hcp Fe [P63/mmc], +1.5% shear strain between [0001] and [1-100] by LDA (VWN) → computed bandgap energy 0.00 eV [experiment: unstrained Fe (phase not stated): band gap = 0 eV (a metal, no gap)]
Au3VSSe3 [R3m] by PET-OMAD-S+D3(BJ) (machine-learned potential) → minimum optical phonon frequency ω_min at the Γ point (imaginary modes negative) 28.28 cm^-1
monoclinic ordered Mo0.5W1.5Ta [P2/m] by BEEF-vdW → computed bandgap energy 0.00 eV
BaSrMgAs2 [Cmc21] by PBEsol → harmonic mean of the directional hole effective masses 0.428 m₀, G_H 25.03 GPa, polycrystalline Young's modulus (Hill) 62.14 GPa, ν_VRH 0.241, aggregate compressional wave velocity V_P 4.049 km/s
In3GaTe2SeS [Cm] by rVV10 (remark: doubtful: the gap is so narrow that the bands may be crossed or inverted) → computed bandgap energy 0.04 eV
orthorhombic magnesium orthogermanate [Cmc2_1], pressure: 5 GPa by r²SCAN → static dielectric constant ε_0 16.1
CaZrO3 [Pm-3m], on the lattice of CaGeO3 by HSE06 → minimum optical phonon frequency ω_min at the Γ point (imaginary modes negative) -341.3 cm^-1
TaMo3 [Immm] by HSE06 → cell volume per atom 16.0 Å^3/atom